Calculated properties

r2SCAN-D4/SMD//B3LYP-D4 with no outer waters predicts that the aqueous conversion of [Ni(C4H3O6)(H2O)3]⁻ (octahedral, triplet, ligand bound by 1 alcohol O and 2 carboxyl O, protonated at alcohol O) to [Ni(C4H3O6)(H2O)3]⁻ (octahedral, triplet, ligand bound by 1 alcohol O, 1 alcohol OH and 1 carboxyl O, protonated at coordinated alcohol O) (ligand, in any protonation state: L-tartrate) (remark: not checked against measurements) has a ΔG°(25 °C) of 3.8 kJ mol⁻¹.

ωB97X-D3(BJ) predicts that gaseous GeF(OH)3 (name: fluorotrihydroxygermane) has a Ge–F separation of 1.732 Å, a center-to-ligand Ge-O separation of 1.746 Å, a F-Ge-O bond angle (min.) of 106 deg, a widest angle at germanium between Ge–F and Ge–O bonds of 110 deg, a minimum bond angle θ(O–Ge–O) of 108 deg and a widest O–Ge–O angle of 112 deg.

r²SCAN gives Ag at the fcc Rh Σ5 (210)[001] symmetric tilt GB (energetically preferred site, 0.81 nm² of boundary area per solute atom) a distance between the silver solute and its closest rhodium neighbor of 2.82 Å, a Bader charge on the Ag solute atom of 0.07 e and a Voronoi polyhedral volume of the Ag solute atom of 16.9 Å³.

transition-state theory on optB88-vdW//r2SCAN+rVV10 gives the reaction [C4H7O]* + Ru(tmm)(CO)3 → [C4H7O]Ru(tmm)(CO)2* + CO (Ru(tmm)(CO)3 = tricarbonyl(trimethylenemethane)ruthenium) at a full inhibitor layer of butanal (bound by butanal → C4H7O* + ½ H2; 4.0 per nm²), less one molecule per cell, on bare W(110) surface (1.48 nm² periodic slab, gas held at 10 Pa) (remark: not checked against measurements; from a constrained structure, not a true saddle; with estimated vibrations) a lg(k/s⁻¹) for the reaction starting from the adsorbed state, 250 °C of 3.9.

ωB97X-D3(BJ) predicts that gaseous LaCl2(NEtMe)⁻ (doublet, anion of: dichloro(ethylmethylamido)lanthanum) has a center-to-ligand La-Cl separation of 2.693 Å, a La–N separation of 2.311 Å, a Cl–La–Cl valence angle of 116 deg, a Cl-La-N bond angle (min.) of 109 deg and a widest angle at lanthanum between La–Cl and La–N bonds of 114 deg.

HSE06 on r2SCAN geometries predicts that a Ga atom (bonded to 4 O; 3.78 Å from the defect) at an O vacancy holding one H (charge -1; as H on metal; the missing O was bonded to 2 Ga and 1 Zn; nearest metals Ga at 1.7 Å, Ga at 1.8 Å, Zn at 3.1 Å, Zn at 3.3 Å and In at 3.4 Å) in InGaZnO$_4$ in a low-density amorphous state at 5.24 g/cm³ (remark: such values missed their lab check; a learned potential made the glass; metals trap two of the electrons, and in HSE06 such forms are almost never as stable as charge +1) has a ⁷¹Ga QCC (C_Q) of -14.6 MHz.

transition-state theory on optB88-vdW//r2SCAN+rVV10 gives the reaction [C2H2N3]* + Hf(NMe2)4 → NMe2* + [C2H2N3]Hf(NMe2)3 (Hf(NMe2)4 = tetrakis(dimethylamido)hafnium) at a full inhibitor layer of 1,2,4-triazole (bound by triazole + OH* → C2H2N3* + H2O; 3.4 per nm²) on amorphous SiO$_2$ film surface with an areal OH density of 4.1/nm² (1.45 nm² periodic slab, gas held at 10 Pa) (remark: not checked against measurements; from a constrained structure, not a true saddle; one patch of a glass that a learned potential made; the slab has a lower form; with estimated vibrations) an Arrhenius activation energy of the reaction from the adsorbed state at 250 °C of 0.87 eV, a lg(k/s⁻¹) for the reaction starting from the adsorbed state, 250 °C of 4.7, a log10(k$_{rev}$/s⁻¹) at 250 °C of -2.2 and a log10 of the fraction of impinging molecules that react at 250 °C of -5.5.

BEEF-vdW on rev-vdW-DF2 geometries predicts that an ordered monolayer of the alcohol C10H5F17O (R-OH → RO* + H*, R = 1H,1H,2H,2H-perfluorodecyl, H* on a surface anion) on bare m-WO$_3$(001) surface (remark: this kind of calculation missed its lab check; at one density or more, protons moved, so the layer isn't quite the equation's product) has a most favorable packing density by energy per molecule (1.84 or 3.69) of 3.69 molecules/nm².

optB86b-vdW on r2SCAN geometries gives diffusion of interstitial Ni in tantalum carbide [Fm$\bar{3}$m] (remark: not checked against measurements) a migration barrier in all three dimensions of 2.51 eV and a solution energy at the highest saddle point, relative to bulk Ni of 7.15 eV.

r2SCAN on r2SCAN+rVV10 geometries predicts that the reaction Si-CH3 + H2O → Si-OH + CH4 of one molecule with one Si-CH3 bond in organosilicate glass (SiCOH) with one methyl group to each Si (modelled as Si22C22O33H66) (at one 1.84 Å bond picked as typical, with the attacked Si bonded to 3 O and 1 C, and the leaving C to 3 H and 1 Si at angles of 109°, 111° and 113° to the bond) (remark: not checked against measurements; the glass is a bond-switching model) has a relative energy ΔE of the reactant complex (free gas + empty glass = 0) of 0.05 eV.

r²SCAN gives an O atom (bonded to 2 Ga and 1 Zn; 3.71 Å from the defect) at interstitial H (charge -1; as H on metal; nearest metals Zn at 1.6 Å, Ga at 1.8 Å, Zn at 2.8 Å, Zn at 2.9 Å and Ga at 2.9 Å) in amorphous In-Ga-Zn oxide (In:Ga:Zn = 1:3:2) (remark: such values missed their lab check; a learned potential made the glass; usually not the lowest form at this charge) a ¹⁷O quadrupolar coupling constant C_Q of 5.88 MHz and an asymmetry parameter η of the electric field gradient tensor of 0.77.

a mean-field microkinetic model on optB88-vdW//rev-vdW-DF2 (worse than guessing on published processes) predicts that MoSi$_2$ thermal ALD with alternating MoBr$_4$ and SiH$_4$ pulses, MoBr$_4$ first, on Si-terminated tetragonal MoSi$_2$(112) (doses: 10 Pa for 2 s then 100 Pa for 10 s, with 5 s purges) (remark: this model missed its lab check; growth from the precursor alone may be false; some by-products' volatility is assumed; saturation is unsure, as dense layers rebuild the surface; no growth of MoSi2, with solid MoBr2 favoured; that may be false, as this functional puts deposition too far uphill; not yet steady) has a net Mo GPC at 200 °C of 0.010 atoms/nm² and a net Si GPC at 200 °C of -0.0072 atoms/nm².

r²SCAN gives an In atom (bonded to 6 O at 2.12 to 2.36 Å) in a-InGaZnO (In:Ga:Zn = 10:1:1) (quenched structure 4, no defects) (remark: such values missed their lab check, which had only other elements; a learned potential made the glass; the sign means little, as η is near 1) a quadrupole coupling constant C_Q of ¹¹⁵In of -160 MHz and an asymmetry parameter η of the electric field gradient tensor of 0.95.

RPBE//r2SCAN+rVV10 gives the etch step (*Ge)2SiCl2 + Cl2(g) → (*Ge)SiCl3 + *GeCl (Cl2 breaking the Si-Ge back bond; once the site has reacted with 1 Cl2; Ge in place of two of the site's Si neighbours) on Cl-terminated Si(100)-(2×1), one Cl per dimer atom (A = 1.18 nm² per surface cell) (remark: not checked against measurements; includes the strain of a crowded layer) a pre-reaction adsorption energy, negative for a bound state of 0.11 eV and a product energy with respect to the separated reactants of -1.37 eV.

GGA-PBEsol gives the asymmetric 51.7° grain boundary (6 -8 5)/(2 0 -1) (Σ25) in CsCl-type NiAl (remark: not checked against measurements; may depend on the cell's size) an E$_{GB}$ of 1.13 J/m².

transition-state theory on RPBE//r2SCAN+rVV10 predicts that the reaction MoCl5 → MoCl4* + Cl* (dissociative adsorption) on pristine TiN(100) surface (lateral cell area of 1.16 nm²) (remark: r2SCAN+rVV10 missed its lab check on barriers; its electronic state is in doubt) has a base-10 logarithm of the rate constant (s⁻¹) at 100 °C, with the adsorbed state as the initial state of 0.9, a base-10 logarithm of the rate constant (s⁻¹) at 200 °C, with the adsorbed state as the initial state of 3.4, a base-10 logarithm of the rate constant (s⁻¹) at 300 °C, with the adsorbed state as the initial state of 5.1 and a base-10 logarithm of the rate constant (s⁻¹) at 400 °C, with the adsorbed state as the initial state of 6.2.